Computed values

crystal; case; method; remark; adsorption energy penalty vs. the clean surface (positive = weaker binding) [eV]
MoF5 adsorbed on Mo(110) precovered with 7.1 CH3 per nm²; 1.12 nm² cell; optB88-vdW//rev-vdW-DF2; "the same calculation in rev-vdW-DF2 missed its lab check on clean surfaces; the layer rearranges into a higher form than its reference, and a lower one may exist; an adsorbed state may be short-lived; it may split as it lands"; 1.34